Simulation summary

Q: What does hybrid DFT (HSE06) give for Cs2K2Na4TeSe3 [Pm]?
A: The mixing energy relative to CsKNa2Te2 and CsKNa2Se2 in the P21/m structure is 10.47 meV atom⁻¹.